formula	space group	theory	result
SnSr2Sb2	P4/mbm	r2SCAN+rVV10	real relative permittivity (n² − k²) at 633 nm -0.39; absorptive part ε2 of the complex permittivity for 633 nm light 15
GaSr4As4	P4_2/nmc	r2SCAN+rVV10	g(EF) 0.52 per eV per atom